D022 Al3V (#139) (+1.2% shear deformation between [100] and [001]) was studied in r2SCAN-L, where its 589 nm reflectivity equals 55.79 %, its 589 nm refractive index equals 5.326, its extinction coefficient k at 589 nm equals 2.858, its 193 nm refractive index equals 0.941 and its extinction coefficient k at 193 nm equals 3.129.